Computed values

Mo2C (dimolybdenum carbide) (space group No. 60), boron in an interstitial position (B(i)), in equilibrium with B2H6 and H2 at 1 bar each, compound phases excluded; r²SCAN (remark: not checked against measurements); base-10 logarithm of the solid solubility of boron at 100 °C in atoms per matrix atom: -3.9
Nb (space group Im-3m), interstitial B, under 1 bar each of B2H6 and H2, if no compound forms; RPBE on rescaled r2SCAN geometries (remark: the same calculation in r2SCAN missed its lab check on heats of solution; beyond the dilute limit, so only a formal value); base-10 logarithm of the solid solubility of boron at 100 °C in atoms per matrix atom: 6.1; base-10 logarithm of the solid solubility of boron at 400 °C in atoms per matrix atom: 5.9; base-10 logarithm of the solid solubility of boron at 800 °C in atoms per matrix atom: 5.9
Fe (iron) (space group No. 229), boron in an interstitial position (B(i)), FM, p(B2H6) = p(H2) = 1 bar, compound formation neglected; RPBE (remark: this method missed its lab check on heats of solution); base-10 logarithm of the solid solubility of boron at 100 °C in atoms per matrix atom: -3.7